Relaxed structures from a DFT study of interstitial Mo in Zn4SeS3 (P-43m)

They can include metastable forms and reference structures, such as a clean host or a free molecule. Learned potentials proposed many of the starting structures, and made any amorphous part.

A periodic cell (MoS36Se12Zn48), relaxed in r2SCAN:
97
Lattice="5.4591 10.9182 5.4591 5.4591 5.4591 -10.9182 -5.4591 10.9182 -5.4591" pbc="T T T"
Zn 1.247 17.882 -14.877
S 2.721 10.927 -13.649
S 2.725 21.823 -13.65
Zn 1.403 14.981 -12.355
Zn 4.054 12.286 -12.299
Zn 4.025 23.212 -12.298
Se -0.008 10.923 -10.915
S 2.738 13.66 -10.937
Se 0.022 16.386 -10.924
S 2.737 19.116 -10.912
Se 5.464 21.852 -10.908
Zn 1.43 12.314 -9.551
Zn -1.41 14.999 -9.558
Zn 4.036 9.534 -9.538
Zn 6.861 12.313 -9.51
Zn 4.063 14.989 -9.531
Zn 1.41 17.787 -9.51
Zn 4.059 20.455 -9.515
S 0.066 13.714 -8.254
S -2.734 10.922 -8.166
S 2.735 10.93 -8.191
S 5.455 13.653 -8.2
S 2.747 16.393 -8.189
S 8.173 16.38 -8.199
S 5.457 19.119 -8.193
S 2.725 21.844 -8.181
S 5.442 24.567 -8.183
S 5.397 8.248 -8.123
Zn -1.264 12.43 -6.973
Zn 1.389 9.516 -6.882
Zn 4.061 12.334 -6.857
Zn 6.845 14.979 -6.868
Zn 4.065 17.8 -6.855
Zn 1.394 20.442 -6.856
Zn 6.847 20.447 -6.863
Zn 4.052 23.244 -6.851
Zn 4.03 6.838 -6.832
Zn 6.868 9.544 -6.82
Zn 1.43 15.009 -6.847
Se -0.016 5.475 -5.46
S 2.724 8.202 -5.457
Mo -2.734 10.924 -5.455
Se 0.056 10.942 -5.462
S -2.737 13.629 -5.471
S 8.167 13.647 -5.459
S 2.744 13.666 -5.452
Se -0.016 16.368 -5.463
Se 5.46 16.389 -5.464
Se 10.851 16.38 -5.461
S 2.733 19.121 -5.455
S 8.174 19.116 -5.465
S -2.726 8.215 -5.441
Se 5.449 10.935 -5.445
Zn 1.419 6.843 -4.072
Zn 4.056 9.529 -4.052
Zn -1.418 14.945 -4.071
Zn 4.066 15.002 -4.051
Zn 9.499 14.964 -4.052
Zn 1.413 17.751 -4.092
Zn 6.862 17.779 -4.058
Zn -1.251 9.439 -3.952
Zn 1.409 12.345 -4.038
Zn 6.855 12.324 -4.043
Zn 4.049 20.456 -4.033
S -0.06 19.047 -2.784
S 2.729 5.449 -2.736
S 0.062 8.142 -2.667
S 5.458 8.194 -2.729
S -2.732 10.925 -2.745
S 2.743 10.935 -2.717
S 0.004 13.668 -2.722
S 5.452 13.657 -2.725
S 2.74 16.399 -2.722
S 8.175 16.375 -2.721
S 5.461 19.111 -2.743
Zn 1.256 20.327 -1.484
Zn 1.4 4.029 -1.414
Zn 4.062 6.85 -1.414
Zn 1.425 9.546 -1.374
Zn -1.411 12.332 -1.429
Zn 4.069 12.332 -1.38
Zn 1.403 15.002 -1.399
Zn 6.839 14.985 -1.395
Zn 4.053 17.825 -1.393
Se 0.019 5.447 0
S 2.729 8.175 -0.005
Se -0.007 10.94 -0.008
Se 5.465 10.923 0.01
S 2.724 13.664 0
S 8.173 13.655 -0.002
Zn 4.033 9.529 1.377
Zn 1.396 12.334 1.396
Zn 6.868 12.319 1.426
Zn 4.051 14.989 1.399
Zn 1.405 17.81 1.406
S 5.447 13.652 2.717
Zn 4.043 12.335 4.037

A periodic cell (MoS36Se12Zn48, charge -1, atomic moments summing to 2.5 μB), relaxed in r2SCAN:
97
Lattice="5.4591 10.9182 5.4591 5.4591 5.4591 -10.9182 -5.4591 10.9182 -5.4591" pbc="T T T"
Zn 1.246 17.724 -14.906
S 2.735 10.926 -13.635
S 2.728 16.227 -13.641
Zn 2.278 19.719 -13.196
Zn 4.069 12.312 -12.292
Zn 1.358 14.924 -12.28
Zn 3.994 17.737 -12.161
Zn 4.067 23.344 -12.245
Se 0.014 10.916 -10.922
Se 5.465 10.924 -10.891
S 2.724 13.628 -10.901
Se 5.447 16.308 -10.867
Se -0.007 16.374 -10.904
Se 5.45 21.855 -10.905
S 2.693 19.116 -10.842
Zn 4.048 9.516 -9.5
Zn 1.412 12.303 -9.504
Zn 6.798 12.419 -9.508
Zn -1.408 14.98 -9.515
Zn 4.018 14.954 -9.473
Zn 1.387 17.779 -9.489
Zn 6.85 17.755 -9.522
Zn 4.031 20.438 -9.516
Zn 6.856 23.237 -9.5
S 0.019 8.197 -8.181
S 5.381 8.196 -8.157
S 2.731 10.931 -8.168
S 0.009 13.645 -8.202
S 2.697 16.358 -8.167
S 8.18 16.366 -8.176
S 5.459 19.104 -8.2
S 2.711 21.847 -8.182
S 5.429 24.541 -8.168
S 2.716 5.461 -8.145
S 8.098 11.206 -8.082
S 5.4 13.671 -8.14
Zn -1.387 12.252 -6.988
Zn 1.436 9.515 -6.866
Zn 4.062 17.755 -6.884
Zn 1.392 20.434 -6.877
Zn 6.852 20.423 -6.874
Zn 4.042 6.878 -6.819
Zn 4.127 12.244 -6.766
Zn 1.374 14.958 -6.821
Zn 6.842 14.967 -6.841
Zn 9.524 17.755 -6.846
Zn 4.027 23.213 -6.843
S -2.99 13.375 -5.791
Se 5.579 10.799 -5.573
S 2.742 13.641 -5.462
Se 0.044 16.481 -5.489
S 2.751 19.106 -5.496
S 8.188 19.107 -5.466
S 2.717 2.726 -5.441
Se 0.008 5.458 -5.443
S 2.718 8.206 -5.431
Se -0.01 10.919 -5.434
S 8.138 13.67 -5.391
Se 10.871 16.303 -5.447
Se 5.454 16.392 -5.44
Zn 1.418 6.861 -4.052
Zn 4.161 9.565 -4.135
Zn 6.761 12.244 -4.106
Zn 4.055 14.971 -4.055
Zn 1.43 17.828 -4.055
Zn 4.091 20.393 -4.107
Zn -1.393 9.428 -4.048
Zn 1.544 12.255 -4.044
Zn 9.47 14.957 -4.013
Zn -1.466 15.399 -3.984
Zn 6.88 17.775 -4.047
Mo -1.538 12.934 -3.915
S 2.742 21.757 -2.802
S 2.744 5.477 -2.725
S 0.023 8.16 -2.708
S 5.457 8.196 -2.735
S 2.81 10.839 -2.723
S 5.438 13.634 -2.72
S 2.749 16.407 -2.732
S 0.019 19.135 -2.72
S 0.332 13.396 -2.462
Zn 1.354 4.116 -1.454
Zn 4.057 6.915 -1.404
Zn 1.407 9.536 -1.404
Zn 4.044 12.309 -1.387
Zn 6.837 14.956 -1.399
Zn 4.09 17.777 -1.399
Zn 1.418 20.451 -1.395
Zn 1.467 15.044 -1.342
S 2.72 8.214 -0.001
Se 5.462 10.915 0.005
S 2.75 13.647 0.041
S 2.73 19.08 -0.016
Zn 4.056 9.522 1.405
Zn 6.854 12.305 1.415
Zn 4.057 14.982 1.411
S 5.43 13.642 2.715

A periodic cell (MoS36Se12Zn48, charge +1, atomic moments summing to 0.9 μB), relaxed in r2SCAN:
97
Lattice="5.4591 10.9182 5.4591 5.4591 5.4591 -10.9182 -5.4591 10.9182 -5.4591" pbc="T T T"
Zn 1.222 17.89 -14.902
S 2.73 10.923 -13.639
S 2.726 21.827 -13.647
Zn 4.063 12.272 -12.288
Zn 1.4 14.964 -12.349
Zn 4.032 23.216 -12.297
Se -0.003 10.928 -10.904
S 2.762 13.668 -10.946
Se 0.038 16.407 -10.95
S 2.736 19.118 -10.923
Zn 1.454 12.32 -9.57
Zn -1.388 15.009 -9.586
Zn 4.01 9.548 -9.53
Zn 6.865 12.322 -9.509
Zn 4.068 15.003 -9.518
Zn 1.41 17.797 -9.507
Zn 6.843 17.797 -9.528
Zn 4.066 20.453 -9.527
Zn 6.865 23.253 -9.488
S 0.118 13.75 -8.289
S 2.717 5.456 -8.172
S 0.003 8.187 -8.188
S 2.713 10.939 -8.17
S 5.454 13.655 -8.199
S 2.758 16.416 -8.188
S 8.168 16.385 -8.202
S 5.458 19.127 -8.194
S 2.731 21.841 -8.191
S 5.448 24.555 -8.173
S 5.398 8.253 -8.133
S -2.678 10.964 -8.129
Zn -1.237 12.51 -7.04
Zn 1.374 9.515 -6.866
Zn 4.061 12.345 -6.852
Zn 6.846 14.979 -6.868
Zn 9.483 17.8 -6.89
Zn 6.841 20.443 -6.862
Zn 1.407 20.452 -6.855
Zn 4.024 6.851 -6.834
Zn 6.863 9.547 -6.82
Zn 1.458 15.034 -6.846
Zn 4.077 17.809 -6.847
Zn 4.041 23.22 -6.842
S 2.726 2.733 -5.456
Mo -2.758 10.925 -5.46
Se -0.067 10.935 -5.454
S -2.688 13.603 -5.503
S 8.176 13.651 -5.458
Se -0.015 16.373 -5.476
Se 5.461 16.384 -5.458
Se 10.822 16.366 -5.457
S 8.172 19.114 -5.461
S -2.694 8.224 -5.423
S 2.718 8.214 -5.449
Se 5.449 10.941 -5.447
S 2.72 13.657 -5.448
S 2.739 19.134 -5.446
Zn 1.444 6.814 -4.082
Zn -1.394 14.977 -4.051
Zn 4.063 14.991 -4.053
Zn 1.414 17.759 -4.105
Zn 6.868 17.768 -4.057
Zn 4.059 9.543 -4.044
Zn 6.86 12.324 -4.045
Zn 1.375 12.352 -4.034
Zn 9.482 14.935 -4.013
Zn 4.073 20.444 -4.03
Zn -1.267 9.331 -3.893
S -2.702 10.888 -2.785
S -0.049 19.057 -2.786
S 2.754 5.433 -2.741
S 5.46 8.206 -2.726
S 2.719 10.94 -2.724
S -0.005 13.676 -2.714
S 5.454 13.654 -2.725
S 2.728 16.395 -2.731
S 0.102 8.102 -2.65
Zn 1.247 20.318 -1.477
Zn 1.4 4.036 -1.429
Zn 4.056 6.869 -1.424
Zn 1.424 9.55 -1.363
Zn -1.419 12.334 -1.43
Zn 4.075 12.325 -1.382
Zn 1.411 15.004 -1.39
Zn 6.835 14.974 -1.394
Zn 4.06 17.789 -1.418
Se 0.026 5.428 0.014
S 2.734 8.185 0.001
Se -0.017 10.943 -0.019
Se 5.483 10.931 0.024
S 2.726 13.657 -0.002
Se 0.021 16.406 0.01
Se 5.441 16.388 0.003
Zn 4.034 9.543 1.374
Zn 6.873 12.336 1.433
Zn 4.042 14.981 1.393
S 5.444 13.651 2.724

A periodic cell (MoS36Se12Zn48, charge +3, atomic moments summing to 2.6 μB), relaxed in r2SCAN:
97
Lattice="5.4591 10.9182 5.4591 5.4591 5.4591 -10.9182 -5.4591 10.9182 -5.4591" pbc="T T T"
Zn 1.165 17.969 -14.788
S 2.721 10.933 -13.65
Zn 4.053 12.244 -12.269
Zn 1.38 14.945 -12.323
Zn 3.992 23.179 -12.3
S 2.766 13.669 -10.952
Se 0.041 16.419 -10.96
S 2.74 19.112 -10.921
Zn 1.446 12.309 -9.592
Zn -1.396 15.024 -9.603
Zn 3.99 9.564 -9.53
Zn 6.861 12.326 -9.505
Zn 4.071 14.996 -9.506
Zn 1.416 17.792 -9.502
Zn 6.853 17.787 -9.514
Zn 4.077 20.456 -9.515
Zn 6.818 23.242 -9.467
S 0.124 13.766 -8.309
S 8.168 10.878 -8.205
S 2.703 10.956 -8.171
S 5.457 13.648 -8.197
S 2.763 16.414 -8.188
S 8.182 16.38 -8.178
S 0.004 19.109 -8.188
S 5.462 19.121 -8.194
S 2.73 21.837 -8.195
S 5.438 24.564 -8.167
S 5.339 8.306 -8.07
S -2.737 10.918 -8.063
Zn -1.178 12.507 -7.071
Zn 1.433 9.473 -6.908
Zn 6.837 14.974 -6.864
Zn 4.075 17.812 -6.851
Zn 1.4 20.444 -6.872
Zn 6.839 20.435 -6.865
Zn 3.992 6.844 -6.816
Zn 6.875 9.571 -6.782
Zn 4.082 12.33 -6.847
Zn 1.483 15.034 -6.845
Zn 4.024 23.212 -6.844
S -2.725 8.317 -5.452
Se -5.432 10.923 -5.455
Mo -2.728 10.92 -5.459
Se -0.032 10.931 -5.463
S -2.725 13.517 -5.461
S 2.734 13.65 -5.454
S 8.188 13.657 -5.467
Se -0.026 16.337 -5.488
Se 5.444 16.374 -5.466
S 8.18 19.105 -5.455
S 2.719 2.73 -5.448
S 2.707 8.209 -5.426
Se 5.456 10.95 -5.424
S 2.713 19.12 -5.447
Se 5.439 21.835 -5.443
Zn 1.444 6.793 -4.071
Zn 1.411 17.721 -4.121
Zn 6.855 17.739 -4.082
Zn 4.082 20.389 -4.071
Zn 4.077 9.531 -4.041
Zn 6.865 12.336 -4.036
Zn 1.444 12.377 -4.007
Zn 9.473 14.924 -4.012
Zn -1.358 14.976 -4.017
Zn 4.064 14.991 -4.045
Zn -1.158 9.336 -3.873
S -2.722 10.931 -2.858
S -0.118 18.993 -2.841
S 2.762 5.418 -2.722
S 2.733 10.93 -2.727
S 0.02 13.661 -2.714
S 5.453 13.659 -2.724
S 2.721 16.399 -2.72
S 8.186 16.372 -2.729
S 5.472 19.101 -2.741
S 0.119 8.077 -2.61
Zn 1.164 20.239 -1.573
Zn 1.378 4.06 -1.438
Zn 4.072 6.866 -1.413
Zn 4.072 12.332 -1.393
Zn -1.348 12.374 -1.368
Zn 1.421 14.997 -1.374
Zn 6.835 14.974 -1.402
Zn 4.092 17.769 -1.447
Zn 1.465 9.552 -1.345
Se 0.031 5.417 0.031
S 2.737 8.166 0.002
Se -0.003 10.92 -0.009
Se 5.47 10.913 0.009
S 2.724 13.644 0.001
Se 0.017 16.407 -0.002
Se 5.437 16.392 0.005
Zn 4.007 9.553 1.359
Zn 6.804 12.365 1.384
Zn 4.026 14.985 1.382
S 5.441 13.665 2.724
Zn 4.011 12.374 4.008

A periodic cell (MoS36Se12Zn48, charge +2, atomic moments summing to 1.8 μB), relaxed in r2SCAN:
97
Lattice="5.4591 10.9182 5.4591 5.4591 5.4591 -10.9182 -5.4591 10.9182 -5.4591" pbc="T T T"
Zn 1.34 17.77 -14.948
S 2.727 10.922 -13.642
Zn 1.394 15.018 -12.38
Zn 4.067 17.803 -12.303
Zn 4.062 23.265 -12.303
S 2.831 13.741 -11.022
S 2.743 8.187 -10.931
Se -0.001 10.928 -10.867
Se 5.429 10.949 -10.878
Se 0.034 16.345 -10.892
S 2.729 19.121 -10.91
Zn 1.555 12.528 -9.673
Zn 4.036 9.501 -9.524
Zn 6.873 12.333 -9.501
Zn -1.43 14.98 -9.53
Zn 4.125 15.019 -9.517
Zn 1.417 17.786 -9.514
Zn 4.062 20.455 -9.522
Zn 6.844 23.224 -9.512
S 2.727 5.474 -8.191
S 5.438 8.21 -8.164
S 0.004 8.311 -8.185
S -2.683 10.896 -8.206
Mo -0.013 10.941 -8.168
S 2.631 10.924 -8.172
S 8.19 10.945 -8.164
S 0.024 13.621 -8.197
S 5.458 13.659 -8.178
S 2.738 16.359 -8.208
S 8.181 16.381 -8.193
S 0.001 19.092 -8.182
S 5.463 19.13 -8.182
S 2.732 21.851 -8.186
S 5.452 24.565 -8.184
Zn 4.115 6.791 -6.87
Zn 4.088 17.743 -6.909
Zn 6.893 20.415 -6.866
Zn 1.36 20.47 -6.902
Zn 4.017 23.277 -6.864
Zn 6.868 9.538 -6.845
Zn 4.057 12.361 -6.841
Zn 1.445 14.991 -6.837
Zn 6.862 15 -6.842
Zn 1.591 9.332 -6.669
Zn -1.541 12.49 -6.709
S 2.632 19.01 -5.562
S 2.714 2.751 -5.462
Se -0.005 5.485 -5.48
S -2.742 8.193 -5.453
Se 0.041 10.907 -5.475
Se 5.448 10.932 -5.467
S 8.181 13.66 -5.456
Se -0.026 16.347 -5.481
S 2.846 8.081 -5.355
S -2.814 13.725 -5.378
S 2.745 13.675 -5.441
Se 5.465 16.411 -5.439
Zn 3.848 20.29 -4.235
Zn -1.434 9.496 -4.055
Zn 6.856 12.335 -4.063
Zn 9.506 14.976 -4.071
Zn 6.888 17.804 -4.068
Zn 1.386 6.805 -4.021
Zn 4.109 9.548 -4.011
Zn 1.451 12.371 -4.025
Zn -1.395 15.016 -4.005
Zn 4.077 15.008 -4.039
Zn 1.34 17.734 -4.049
S 0.026 8.215 -2.754
S -2.711 10.956 -2.753
S -0.003 2.743 -2.736
S 2.725 5.429 -2.701
S 2.742 10.932 -2.726
S 0.009 13.66 -2.73
S 5.458 13.655 -2.729
S 2.736 16.409 -2.731
S -0.006 19.116 -2.744
Zn -1.353 6.847 -1.457
Zn 1.332 4.093 -1.39
Zn 4.042 6.863 -1.395
Zn 1.415 9.54 -1.394
Zn 4.077 12.332 -1.382
Zn 1.414 14.999 -1.396
Zn 6.841 14.993 -1.42
Zn 4.04 17.811 -1.394
Zn 1.381 20.403 -1.389
S 2.725 8.191 -0.004
Se 5.468 10.921 0.016
Se 0.027 10.955 -0.007
S 2.735 13.661 -0.007
Se -0.002 16.387 -0.009
Zn 4.041 9.522 1.39
Zn 1.418 12.34 1.405
Zn 6.852 12.357 1.386
Zn 4.053 14.985 1.376
Zn 4.064 12.303 4.03
Se 5.461 10.917 5.446

A periodic cell (MoS18Se6Zn24, charge +3, net moment 3 μB), relaxed in HSE06:
49
Lattice="-5.4591 -5.4591 5.4591 -5.4591 5.4591 5.4591 -5.4591 0 -10.9182" pbc="T T T"
S -8.188 -0.004 -8.159
Zn -6.887 1.39 -6.836
S -8.188 -2.86 -5.461
Se -5.472 0.002 -5.474
S -8.187 2.891 -5.461
Se -10.904 0.004 -5.447
Zn -9.488 1.389 -4.084
Zn -6.816 -1.411 -4.034
Zn -9.734 -3.861 -3.867
S -10.806 2.857 -2.86
S -8.187 -0.002 -2.76
S -5.437 -2.707 -2.726
S -2.684 -0.027 -2.703
S -11.025 -2.605 -2.604
S -13.689 0.035 -2.585
S -5.336 2.595 -2.613
Zn -12.099 1.606 -1.594
Zn -6.789 -4.001 -1.384
Zn -9.463 -1.376 -1.384
Zn -4.032 -1.401 -1.385
Zn -6.866 1.336 -1.353
Zn -9.492 4.112 -1.408
S -8.221 2.726 -0.057
S -8.206 -2.75 -0.016
Se -5.458 -0.053 0
Se -16.324 0.036 -0.012
Mo -13.645 0.008 -0.004
Se -10.97 0.037 0.008
Zn -6.908 4.062 1.345
Zn -9.457 -4.133 1.393
Zn -6.885 -1.401 1.385
Zn -1.453 -1.375 1.382
Zn -4.049 1.336 1.353
Zn -9.492 1.468 1.444
Zn -12.058 -1.577 1.596
S -13.602 0.035 2.583
S -5.581 2.595 2.611
S -5.48 -2.707 2.724
S -8.234 -0.027 2.702
Zn -4.32 3.879 3.864
Zn -6.884 -3.991 4.013
Zn -4.102 -1.41 4.034
Zn -9.469 -1.397 4.114
Zn -6.919 1.327 4.065
S -8.156 -2.733 5.514
Se -10.918 -0.012 5.459
S -8.168 2.709 5.474
Zn -9.587 1.458 6.842
Zn -6.883 -1.348 6.866

A periodic cell (MoS18Se6Zn24, charge +2, net moment 2 μB), relaxed in HSE06:
49
Lattice="-5.4591 -5.4591 5.4591 -5.4591 5.4591 5.4591 -5.4591 0 -10.9182" pbc="T T T"
S -8.176 0.005 -8.182
Zn -6.895 1.408 -6.834
S -8.187 -2.775 -5.462
Se -5.474 0.007 -5.471
S -8.187 2.863 -5.46
Se -10.902 0.008 -5.45
Zn -9.48 1.407 -4.086
Zn -6.839 -1.397 -4.035
Zn -9.655 -3.865 -3.904
S -10.831 2.824 -2.825
S -5.453 -2.707 -2.723
S -8.199 0.005 -2.738
S -2.686 -0.021 -2.71
S -11.001 -2.636 -2.638
S -13.685 0.012 -2.637
S -5.355 2.607 -2.619
Zn -12.181 1.597 -1.562
Zn -6.828 -4.021 -1.4
Zn -9.493 -1.379 -1.379
Zn -4.036 -1.403 -1.394
Zn -9.494 4.103 -1.407
Zn -6.874 1.345 -1.346
S -8.206 -2.741 -0.008
Se -5.458 -0.051 0
Se -16.321 0.012 -0.023
Mo -13.647 0.016 -0.002
Se -10.975 0.013 0.019
S -8.225 2.722 -0.033
Zn -4.041 1.345 1.346
Zn -6.897 4.064 1.347
Zn -9.469 -4.121 1.393
Zn -6.881 -1.402 1.393
Zn -1.423 -1.379 1.379
Zn -9.525 1.446 1.436
Zn -12.121 -1.571 1.603
S -13.608 0.012 2.636
S -5.561 2.607 2.617
S -5.464 -2.706 2.721
S -8.23 -0.021 2.709
Zn -4.255 3.883 3.86
Zn -6.851 -4.012 4.022
Zn -4.078 -1.396 4.033
Zn -9.48 -1.395 4.111
Zn -6.907 1.339 4.065
S -8.151 -2.735 5.49
Se -10.917 0.003 5.458
S -8.168 2.719 5.465
Zn -6.881 -1.355 6.866
Zn -9.548 1.439 6.858

A periodic cell (MoS18Se6Zn24, charge +1, net moment 1 μB), relaxed in HSE06:
49
Lattice="-5.4591 -5.4591 5.4591 -5.4591 5.4591 5.4591 -5.4591 0 -10.9182" pbc="T T T"
S -8.187 -0.008 -8.186
Zn -6.878 1.38 -6.841
S -8.178 -2.749 -5.471
Se -5.441 -0.008 -5.478
S -8.181 2.76 -5.462
Se -10.934 -0.007 -5.441
Zn -6.84 -1.402 -4.061
Zn -9.488 1.379 -4.087
Zn -9.656 -3.884 -3.966
S -10.83 2.812 -2.823
S -10.989 -2.658 -2.655
S -5.446 -2.704 -2.731
S -8.189 -0.01 -2.734
S -2.695 -0.01 -2.711
S -5.376 2.64 -2.656
S -13.676 0.033 -2.626
Zn -12.168 1.599 -1.512
Zn -6.838 -4.03 -1.424
Zn -9.506 -1.386 -1.372
Zn -4.04 -1.402 -1.395
Zn -6.868 1.358 -1.37
Zn -9.462 4.102 -1.437
S -8.191 -2.74 -0.008
Mo -13.65 0.005 0.001
Se -10.941 0.028 0
Se -5.458 -0.035 -0.001
S -8.195 2.736 -0.031
Zn -9.474 -4.107 1.388
Zn -6.877 -1.399 1.395
Zn -1.42 -1.388 1.37
Zn -9.527 1.446 1.403
Zn -4.047 1.359 1.368
Zn -6.877 4.074 1.366
Zn -12.159 -1.57 1.508
S -13.601 0.022 2.643
S -5.472 -2.703 2.73
S -8.226 -0.008 2.706
S -5.535 2.64 2.657
Zn -6.861 -4.007 4.05
Zn -4.226 3.89 3.967
Zn -9.499 -1.382 4.095
Zn -4.077 -1.401 4.059
Zn -6.902 1.351 4.068
Se -5.462 -5.437 5.445
S -8.181 -2.717 5.492
Se -10.917 0.017 5.462
S -8.188 2.712 5.467
Zn -6.911 -1.354 6.902
Zn -9.536 1.425 6.892

A periodic cell (MoS18Se6Zn24), relaxed in HSE06:
49
Lattice="-5.4591 -5.4591 5.4591 -5.4591 5.4591 5.4591 -5.4591 0 -10.9182" pbc="T T T"
S -8.198 -0.005 -8.177
Zn -9.52 -1.421 -6.844
Zn -6.892 1.406 -6.833
S -8.184 -2.752 -5.466
Se -5.458 -0.004 -5.476
S -8.185 2.761 -5.456
Se -10.918 -0.005 -5.446
Zn -6.856 -1.422 -4.078
Zn -9.483 1.404 -4.086
Zn -9.653 -3.956 -3.966
S -10.857 2.789 -2.793
S -10.973 -2.673 -2.669
S -5.449 -2.713 -2.729
S -13.675 0.021 -2.698
S -8.178 -0.006 -2.743
S -2.715 -0.004 -2.734
S -5.395 2.665 -2.674
Zn -12.184 1.507 -1.505
Zn -6.849 -4.049 -1.426
Zn -9.502 -1.381 -1.386
Zn -4.048 -1.396 -1.404
Zn -6.871 1.371 -1.382
Zn -9.48 4.099 -1.427
S -8.182 -2.735 -0.006
Mo -13.65 0.008 -0.002
Se -10.88 0.019 0.007
Se -5.456 -0.018 0
Se -0.044 0.012 -0.013
S -8.194 2.733 -0.019
Zn -9.496 -4.088 1.374
Zn -6.87 -1.395 1.4
Zn -1.418 -1.383 1.388
Zn -9.518 1.424 1.413
Zn -4.043 1.374 1.38
Zn -6.873 4.072 1.366
Zn -12.171 -1.489 1.501
S -5.469 -2.71 2.726
S -13.615 0.014 2.7
S -8.2 -0.003 2.733
S -5.519 2.666 2.671
Zn -6.859 -4.033 4.044
Zn -4.205 3.96 3.968
Zn -9.502 -1.388 4.092
Zn -6.879 1.373 4.084
S -8.18 -2.722 5.477
Se -10.915 0.016 5.46
S -8.196 2.726 5.462
Zn -6.895 -1.357 6.89
Zn -9.527 1.412 6.886

A periodic cell (MoS18Se6Zn24, charge -1, net moment 3 μB), relaxed in HSE06:
49
Lattice="-5.4591 -5.4591 5.4591 -5.4591 5.4591 5.4591 -5.4591 0 -10.9182" pbc="T T T"
Zn -6.874 1.464 -6.866
S -8.463 -3.012 -5.787
Se -5.447 0.102 -5.476
S -8.208 2.767 -5.482
Se -10.899 0.021 -5.433
Zn -9.562 1.525 -4.059
Zn -9.662 -4.122 -3.992
Zn -6.941 -1.021 -3.97
S -10.977 -2.692 -2.725
S -2.735 0.035 -2.711
S -10.992 2.763 -2.709
S -8.305 0.297 -2.605
Zn -8.621 -2.13 -2.307
Zn -12.31 1.281 -1.498
Zn -6.951 -4.114 -1.251
Zn -4.009 -1.341 -1.342
Zn -6.855 1.528 -1.347
Zn -9.593 3.991 -1.306
Se -10.908 0.002 -0.004
Se -5.474 0.033 -0.008
S -8.225 -2.683 0.052
S -8.196 2.76 0.095
Zn -9.516 -4.004 1.42
Zn -12.296 -1.399 1.377
Zn -6.833 -1.426 1.372
Zn -1.457 -1.391 1.436
Zn -9.428 1.291 1.403
Zn -4.076 1.423 1.393
Mo -12.426 1.956 1.516
Zn -6.87 4.058 1.483
S -10.9 -2.693 2.747
S -5.463 -2.737 2.701
S -2.75 0.048 2.732
S -13.689 -0.156 2.764
S -8.102 -0.066 2.761
S -5.471 2.708 2.763
S -10.595 2.445 3.029
Zn -4.104 -1.34 4.01
Zn -6.837 -4.047 4.059
Zn -9.511 -1.378 4.063
Zn -6.869 1.392 4.097
S -8.198 -2.746 5.433
Se -10.938 -0.068 5.512
S -8.186 2.718 5.506
Se -5.521 5.399 5.455
Zn -6.851 -1.438 6.806
Zn -9.538 1.377 6.853
S -8.21 -0.08 8.101
Zn -9.526 -1.383 9.504

A periodic cell (MoS18Se6Zn24, charge -2, net moment 2 μB), relaxed in HSE06:
49
Lattice="-5.4591 -5.4591 5.4591 -5.4591 5.4591 5.4591 -5.4591 0 -10.9182" pbc="T T T"
Zn -6.842 -1.367 -9.48
Zn -6.883 1.383 -6.88
S -8.256 -2.829 -5.772
Se -5.496 -0.001 -5.451
S -8.223 2.697 -5.527
Se -10.924 -5.427 -5.434
Se -10.918 0.007 -5.439
Zn -9.536 1.478 -4.057
Zn -9.623 -3.956 -3.963
Zn -6.964 -1.241 -3.959
Zn -4.077 1.35 -4.016
S -11.087 -2.654 -2.691
S -2.686 0.027 -2.682
S -10.954 2.73 -2.73
S -5.428 2.711 -2.713
S -8.28 0.203 -2.644
Zn -8.654 -2.229 -2.227
Zn -12.291 1.303 -1.477
Zn -14.99 -1.368 -1.38
Zn -6.854 1.467 -1.396
Zn -3.993 -1.356 -1.313
Zn -9.559 3.995 -1.331
Zn -6.964 -3.953 -1.228
Se -10.918 -0.003 0.018
Se -5.486 0.011 0.011
S -8.132 2.746 0.03
S -8.303 -2.644 0.195
Zn -12.278 -1.501 1.337
Zn -6.868 -1.396 1.438
Zn -9.41 1.326 1.366
Zn -4.091 1.435 1.383
Zn -6.864 4.087 1.43
Mo -12.537 1.707 1.739
S -13.732 -0.337 2.625
S -5.464 -2.715 2.718
S -2.768 0.032 2.686
S -10.524 2.779 2.683
S -8.135 -0.011 2.794
S -5.473 2.743 2.751
Zn -9.562 -1.355 4.039
Zn -4.082 -1.353 4.023
Zn -6.832 -4.028 4.074
Zn -6.857 1.421 4.102
S -8.235 -2.718 5.415
Se -10.947 0.028 5.47
S -8.155 2.737 5.529
Zn -6.915 -1.409 6.819
Zn -9.537 1.408 6.868
S -8.241 -0.04 8.132

A periodic cell (MoS18Se6Zn24, charge +4, net moment 2 μB), relaxed in HSE06:
49
Lattice="-5.4591 -5.4591 5.4591 -5.4591 5.4591 5.4591 -5.4591 0 -10.9182" pbc="T T T"
S -8.179 0 -8.173
Zn -6.877 1.371 -6.842
S -8.19 -2.848 -5.46
Se -10.911 0.009 -5.453
Se -5.466 0.008 -5.466
S -8.187 2.885 -5.463
Zn -9.498 1.37 -4.076
Zn -6.807 -1.393 -4.018
Zn -9.705 -3.803 -3.864
S -10.799 2.867 -2.873
S -5.441 -2.712 -2.731
S -8.194 0.001 -2.745
S -2.673 -0.033 -2.684
S -11.03 -2.597 -2.592
S -5.334 2.59 -2.604
S -13.69 0.033 -2.539
Zn -12.123 1.67 -1.597
Zn -6.777 -3.99 -1.368
Zn -9.442 -1.396 -1.381
Zn -4.033 -1.405 -1.381
Zn -9.502 4.105 -1.395
Zn -6.863 1.333 -1.342
S -8.219 2.73 -0.062
S -8.208 -2.761 -0.006
Se -5.458 -0.062 0
Se -16.268 0.043 -0.005
Mo -13.644 0.014 -0.011
Se -11.032 0.037 0.002
Zn -4.051 1.333 1.343
Zn -6.912 4.066 1.349
Zn -9.449 -4.14 1.412
Zn -6.884 -1.405 1.381
Zn -1.466 -1.388 1.374
Zn -9.473 1.491 1.449
Zn -12.078 -1.634 1.592
S -13.604 0.04 2.539
S -5.586 2.59 2.604
S -5.476 -2.709 2.727
S -8.246 -0.033 2.683
Zn -4.304 3.818 3.876
Zn -6.896 -3.971 4.01
Zn -4.111 -1.391 4.015
Zn -6.93 1.318 4.047
Zn -9.467 -1.394 4.111
S -8.158 -2.73 5.517
Se -10.918 -0.022 5.459
S -8.165 2.7 5.465
Zn -9.602 1.474 6.822
Zn -6.873 -1.359 6.851
